| Crystal | System | Method | Remark | Thermochemical threshold energy at 0 K [eV] |
|---|---|---|---|---|
| dissociative attachment of a free electron to CuClBr (gas phase, products CuCl⁻ and Br) | - | CCSD(T)//ωB97X-D3(BJ) | not checked against measurements | 0.67 |
| the gas-phase dissociative electron attachment e⁻ + SeH(OiPr) → Se(OiPr) + H⁻ | - | r²SCAN-D4//ωB97X-D3(BJ) | not checked against measurements | 2.17 |
| the gas-phase dissociative electron attachment e⁻ + WF5(OEt) → WF4(OEt) + F⁻ | - | B2GP-PLYP-D3(BJ)//ωB97X-D3(BJ) | not checked against measurements | 1.68 |
| gas-phase dissociative electron attachment e⁻ + ReO3(OMe) → ReO2(OMe)⁻ + O | - | PBE0-D3(BJ)//ωB97X-D3(BJ) | not checked against measurements | 4.24 |
| gas-phase dissociative electron attachment e⁻ + Ir(acac)2 → Ir(acac)⁻ + acac | acac: acetylacetonato | r²SCAN-D4//ωB97X-D3(BJ) | not checked against measurements; a ground state's spin is unsure | 4.41 |
| gas-phase dissociative electron attachment e⁻ + SiF3(OtBu) → SiF2(OtBu) + F⁻ | - | B2GP-PLYP-D3(BJ)//ωB97X-D3(BJ) | not checked against measurements | 3.64 |
| dissociation of an isolated Re(O)H molecule into ReH and O⁻ upon capture of a free electron | - | B2GP-PLYP-D3(BJ)//ωB97X-D3(BJ) | not checked against measurements; includes a large, rough spin-orbit shift; a ground state's spin is unsure | 5.20 |
| gas-phase dissociative ionization e⁻ + AlMe(vinyl) → AlMe + C2H3⁺ + 2 e⁻ | - | ωB97M-V//ωB97X-D3(BJ) | not checked against measurements | 10.57 |
| dissociative ionization of gaseous Ni(CO)(N₂) to Ni(N₂)⁺ + CO + 2e⁻ by electron impact | - | r²SCAN-D4//ωB97X-D3(BJ) | not checked against measurements | 10.30 |
| electron-induced loss of a singly charged oxygen cation from gas-phase TiOBr₂ leaving neutral TiBr₂ and 2 free electrons | - | ωB97M-V//ωB97X-D3(BJ) | not checked against measurements | 20.00 |
| gas-phase dissociative electron attachment e⁻ + HfCl2(OiPr) → HfCl2⁻ + OiPr | - | ωB97M-V//ωB97X-D3(BJ) | not checked against measurements | 3.93 |
| gas-phase ion-pair dissociation e⁻ + InClI₂ → InI₂⁺ + Cl⁻ + e⁻ | - | PBE0-D3(BJ)//ωB97X-D3(BJ) | not checked against measurements | 7.43 |